First-principles data

Mn₄NiPd₅ (C2/m) / r2SCAN / first-neighbor distance r(Mn–Pd): 2.63 Å / first-neighbor distance r(Mn–Ni): 2.64 Å / first-neighbor distance r(Ni–Pd): 2.69 Å